First-principles data

GaP, O at the P position (O_P), charge state +1, C_3v symmetry
functional: HSE06 at r²SCAN's lattice
average distance between the defect O and its 3 neighbouring Ga atoms in a supercell of 64 lattice sites sampled at a single k-point: 2.019 Å